Computed values

r2SCAN run on Zr8CN2 [C2/m] finished: formation energy per atom = -0.9 eV per atom
r²SCAN+rVV10 run on Cu2SiSe3 [Cc] finished: formation energy per atom = -0.3 eV per atom
r²SCAN+rVV10 run on Ba2SrLa5Ga12 [R-3m] finished: formation energy per atom = -0.7 eV per atom
r2SCAN run on Y4Pt9Al24 [C2/m] finished: formation energy per atom = -1.0 eV per atom